Calculated properties

Q: What does BEEF-vdW on rev-vdW-DF2 geometries give for an ordered monolayer of the carboxylic acid C7HF5O2 (R-COOH → RCOO* + ½ H2, R = pentafluorophenyl) on bare NiAl(110) surface (4.33 molecules per nm², 2 per cell) (remark: not checked against measurements)?
A: The monolayer formation energy per molecule from the uncoated substrate and the vapor (negative values favorable) is -1.73 eV and the bare-surface work function Φ0 is 4.89 eV.

Task: estimate the optB88-vdW on rev-vdW-DF2 geometries result for an ordered monolayer of the carboxylic acid C3H6O2 (R-COOH → RCOO* + ½ H2, R = ethyl) on clean Au(111) (5.49 molecules per nm², 2 per cell) (remark: not checked against measurements; without the herringbone reconstruction).
Answer: monolayer formation energy per molecule from the uncoated substrate and the vapor (negative values favorable) -0.06 eV